First-principles data

Cl5 Fe1 W1 (Ama2) was studied in derived from the RPA on the spins' coupling (on r2SCAN+U's orbitals), where its ΔE_RPA = E(FM) − E(lowest antiparallel order) equals 217 meV per magnetic atom.
Bi2 Ir1 Se5 (P1̄) was studied in r2SCAN+rVV10, where its ΔH_f equals -0.38 eV atom⁻¹.
Ba1 Cd1 Pt1 (F4̄3m) was studied in r2SCAN+rVV10, where its density equals 8.26 g/cc, its E_compound − E_competing phases equals 196 meV atom⁻¹, its E_coh equals 3.72 eV atom⁻¹ and its density of states at the Fermi energy equals 0.46 per eV per atom.
Hf1 O6 Ru1 Sr2 (I4/m) was studied in r²SCAN, where its highest magnetic moment on any atom equals 1.13 μB, its J_s equals 0.18 T, its spin polarization ratio at the Fermi energy (absolute value) equals 100 % and its energy of the lowest non-ferromagnetic order relative to the ferromagnetic state equals 21 meV per magnetic atom.
Within r²SCAN, the (100) Mo4 Ni3 Si5 surface (Amm2) (non-spin-polarized) is found to have a γ_surf of 1.64 J/m^2.
P4S10 (R3) was studied in r2SCAN+D4, where its modulus of rigidity equals 4 GPa and its elastic modulus equals 9 GPa.
As4 Sb2 Sn2 Sr1 (P3̄m1) was studied in HSE06 with spin-orbit coupling, where its E_inv (HSE06, negative for inverted bands) equals -0.79 eV.
Bh CoPt was studied in r²SCAN, where its highest magnetic moment on any atom equals 2.15 μB, its J_s equals 1.03 T, its spin polarization ratio at the Fermi energy (absolute value) equals 64 % and its energy of the lowest non-ferromagnetic order relative to the ferromagnetic state equals 172 meV per magnetic atom. As measured, CoPt (CuAuI type, P4/mmm) has an ordered moment of 1.6 μB (for Co, ordered). As measured, CoPt (L1_0, P4/mmm) has a saturation magnetisation of 1.01 T (298 K).